Task: estimate the GGA-PBE result for TaV2CN2 (P3m1).
Answer: density 9.226 g/cm^3, average distance from each atom to its closest neighbor 2.113 Å, lattice constant a 2.862 Å, lattice parameter c 8.192 Å and average V-site bond length (6 nearest neighbors) 2.105 Å

Q: What does rigid-ion Morse (force field) give for ordered Sn0.5Ge0.5O2 (Pmn2_1) (+1.5% strain along [100], no Poisson relaxation)?
A: The elastic strain energy is 3.186 meV atom⁻¹ and the uniaxial stress (+ tensile, − compressive) is 6.284 GPa.

Q: What does GGA-PBE give for ZrRe2O8 (P-3m1) (using the ZrMo2O8 cell parameters)?
A: The N(E) within ~0.4 eV of E_F is 0.412 states/eV per atom.

Task: estimate the GGA-PBE result for ZnO (+2% strain along [0001], no Poisson relaxation).
Answer: min. optical phonon freq. at Γ (imag. as negative) 92.18 cm⁻¹